{"compound": "yttrium titanium nitride Y₅Ti₃N₈", "space_group": "R3̄m", "system": "[11̄00] axis strained uniaxially by +0.8%", "method": "PET-OMat-S (machine-learned potential)", "E(ε) − E(0) [meV atom⁻¹]": 0.712, "uniaxial stress (tension positive) [GPa]": 2.310}
{"compound": "stannite-type CZGeSe", "system": "biaxially strained by +1.5% in the (110) plane", "method": "r2SCAN meta-GGA", "E(ε) − E(0) [meV atom⁻¹]": 3.759, "average in-plane normal stress (+ tensile, − compressive) [GPa]": 1.813}
{"compound": "perfluoromethane phase II", "system": "+1.5% biaxial (001) strain at constant perpendicular cell length", "method": "rVV10", "E(ε) − E(0) [meV atom⁻¹]": 0.336, "average in-plane normal stress (+ tensile, − compressive) [GPa]": 0.275}
{"compound": "Fe-Co-Ga compound FeCo₄Ga₃", "space_group": "R3̄m", "system": "biaxially strained by -3% in the (0001) plane", "method": "MACE-MPA-0 (machine-learned potential)", "E(ε) − E(0) [meV atom⁻¹]": 29.04, "average in-plane normal stress (+ tensile, − compressive) [GPa]": -13.62}
{"compound": "VTe2", "space_group": "P63mc", "system": "+1.5% biaxial strain in the (0001) plane", "method": "r²SCAN+rVV10", "remark": "doubtful", "E(ε) − E(0) [meV atom⁻¹]": 1.941, "average in-plane normal stress (+ tensile, − compressive) [GPa]": 0.846}
{"compound": "SiPd₂", "space_group": "I4/mmm", "system": "strained +2.25% in shear between [100] and [001]", "method": "PET-OMat-S (machine-learned potential)", "E(ε) − E(0) [meV atom⁻¹]": 1.238, "shear stress [GPa]": 1.214}
{"compound": "Ag-Cu-Al compound Ag₂Cu₂Al", "space_group": "Imm2", "system": "[100] axis strained uniaxially by -1%", "method": "r2SCAN meta-GGA", "remark": "doubtful", "E(ε) − E(0) [meV atom⁻¹]": 0.138}
{"compound": "cubic perovskite barium zirconium oxide", "system": "biaxially strained by -2% in the (110) plane", "method": "rigid-ion Morse (force field)", "E(ε) − E(0) [meV atom⁻¹]": 13.39, "average in-plane normal stress (+ tensile, − compressive) [GPa]": -7.520}
{"compound": "La3NbO7", "space_group": "Cmcm", "system": "+2.4% shear strain between [001] and [100]", "method": "DFT (PBEsol)", "E(ε) − E(0) [meV atom⁻¹]": 2.407, "shear stress [GPa]": 2.194}
{"compound": "SnGeSSe", "space_group": "Pm", "system": "strained +0.75% in shear between [100] and [001]", "method": "DFT-LDA", "E(ε) − E(0) [meV atom⁻¹]": 0.108, "shear stress [GPa]": 0.203}
{"compound": "pyrite-type plumbic oxide", "system": "uniaxial strain ∥ [001]: +4.5%, transverse dimensions constant", "method": "r2SCAN meta-GGA", "E(ε) − E(0) [meV atom⁻¹]": 16.24, "uniaxial stress (tension positive) [GPa]": 8.945}
{"compound": "cubic BaNbO₃", "system": "biaxially strained by -1% in the (110) plane", "method": "PET-OMAD-S (machine-learned potential)", "E(ε) − E(0) [meV atom⁻¹]": 2.681, "average in-plane normal stress (+ tensile, − compressive) [GPa]": -3.225}